DFT results

| compound | case | method | remark | segregation energy relative to a substitutional site in bulk Mo (negative = favorable segregation) [eV] |
|---|---|---|---|---|
| Sc solute atom in the [001]-tilt Σ5 (310) symmetric grain boundary of bcc Mo | substituting for Mo 2.1 Å from the boundary plane, one solute atom per 0.78 nm² | r²SCAN | this method missed its lab check | 0.09 |